Simulation summary

Mo(N(CH3)2) adsorbed on Si-terminated tetragonal MoSi2(112)
functional: r2SCAN+rVV10//rev-vdW-DF2
remark: the same calculation in rev-vdW-DF2 missed its lab check
E_form using solid Mo and CH₄, NH₃ and H₂ gases as references: 1.07 eV